Simulation summary

harmonic transition-state theory on r2SCAN+rVV10//rev-vdW-DF2 gives the reaction Rh(acac)(cod)* → Rh(acac)* + cod* on Rh(111) precovered with 5.7 NH per nm² (1.57 nm² cell, acac: acetylacetonate, cod: 1,5-cyclooctadiene) (remark: the same calculation in rev-vdW-DF2 missed its lab check on clean surfaces' barriers; only an estimate, as no saddle converged; the slab's lower magnetic state isn't used; may be too fast, as any rise to the separated fragments isn't counted) a log10 of the forward rate constant in s⁻¹ at 200 °C of -6.0, a log10 of the forward rate constant in s⁻¹ at 300 °C of -2.3 and a log10 of the forward rate constant in s⁻¹ at 400 °C of 0.3.
harmonic transition-state theory on r2SCAN+rVV10//rev-vdW-DF2 gives the reaction Hf(CH3)2Cp2* → Hf(CH3)Cp2* + CH3* on Si-terminated HfSi(210) (axes b < c < a) (remark: the same calculation in rev-vdW-DF2 missed its lab check on barriers; the barrier may be too low, as DFT didn't follow the whole path) a log10 of the forward rate constant in s⁻¹ at 200 °C of 3.7, a log10 of the forward rate constant in s⁻¹ at 300 °C of 5.1, a log10 of the forward rate constant in s⁻¹ at 400 °C of 6.0, a log10 of the site-normalized backward rate constant in s⁻¹ at unit coverages, 300 °C of 3.0 and a log10 of the reactive sticking coefficient at 300 °C of -1.2.
harmonic transition-state theory on RPBE//rev-vdW-DF2 predicts that the bond-breaking step CH3OH* → CH3O* + H* on fluorine-precovered iridium (211), 12.8 F nm⁻² (periodic surface cell of 1.09 square nanometres) (remark: the barrier may be far too high, as the path may not begin at the reactant's lowest pose) has a log10 of the forward rate constant in s⁻¹ at 200 °C of -9.9, a log10 of the forward rate constant in s⁻¹ at 300 °C of -5.9 and a log10 of the forward rate constant in s⁻¹ at 400 °C of -3.1.
harmonic transition-state theory on r2SCAN+rVV10//rev-vdW-DF2 gives the elementary step SiH(CH3)3* → SiH(CH3)2* + CH3* over Mo(110) in the presence of 2.9 preadsorbed (CH3)3CN species per nm² (periodic surface cell of 1.75 square nanometres) (remark: the same calculation in rev-vdW-DF2 missed its lab check on clean surfaces' barriers; only an estimate, as no saddle converged; may be too fast, as any rise to the separated fragments isn't counted) a log10 of the forward rate constant in s⁻¹ at 200 °C of 3.0, a log10 of the forward rate constant in s⁻¹ at 300 °C of 4.3, a log10 of the forward rate constant in s⁻¹ at 400 °C of 5.2 and a log10(reaction probability per collision from the gas) at 300 °C, site blocking by the layer ignored of -8.5.
harmonic transition-state theory on rev-vdW-DF2 gives the reaction Ni(Me-amd)2* → Ni(CH3NC(CH3)NCH2)(Me-amd)* + H* on Ni(111) (Me-amd: N,N'-dimethylacetamidinate) (remark: this method missed its lab check on barriers) a log10 of the forward rate constant in s⁻¹ at 200 °C of 8.1, a log10 of the forward rate constant in s⁻¹ at 300 °C of 9.0, a log10 of the forward rate constant in s⁻¹ at 400 °C of 9.6, a log10 of the site-normalized backward rate constant in s⁻¹ at unit coverages, 300 °C of 6.1 and a log10 of the reactive sticking coefficient at 300 °C of 0.0.
harmonic transition-state theory on RPBE//rev-vdW-DF2 gives Al(CH3)3I* → Al(CH3)3* + I* on Al/Cu-terminated η2-CuAl(001) (axes b < c < a) (remark: only an estimate, as no saddle converged) a log10 of the forward rate constant in s⁻¹ at 200 °C of 9.5, a log10 of the forward rate constant in s⁻¹ at 300 °C of 10.2, a log10 of the forward rate constant in s⁻¹ at 400 °C of 10.7 and a log10 of the site-normalized backward rate constant in s⁻¹ at unit coverages, 300 °C of 8.3.
harmonic transition-state theory on rev-vdW-DF2 predicts that the elementary step SiFCH3* → CH3* + SiF* over silicon-terminated ZrSi2(021) indexed with c < a < b (remark: this method missed its lab check on barriers) has a log10 of the forward rate constant in s⁻¹ at 200 °C of -1.7, a log10 of the forward rate constant in s⁻¹ at 300 °C of 0.7, a log10 of the forward rate constant in s⁻¹ at 400 °C of 2.4 and a log10 of the site-normalized backward rate constant in s⁻¹ at unit coverages, 300 °C of -3.8.
harmonic transition-state theory on rev-vdW-DF2 gives the step Al(CH3)3* + ZrCl4* → Al(CH3)3Cl* + ZrCl3* on ZrAl3(110) (D0_23 structure, Al-terminated) (remark: this method missed its lab check on barriers) a log10 of the site-normalized forward rate constant in s⁻¹ at unit coverages, 200 °C of -4.0, a log10 of the site-normalized forward rate constant in s⁻¹ at unit coverages, 300 °C of -0.9, a log10 of the site-normalized forward rate constant in s⁻¹ at unit coverages, 400 °C of 1.3 and a log10 of the site-normalized backward rate constant in s⁻¹ at unit coverages, 300 °C of 7.5.